{"formula": "Mg2OS", "sg": "Pmmn", "case": "at 4 GPa", "xc": "vdW-DF2", "volume [Å³ per atom]": 14.3}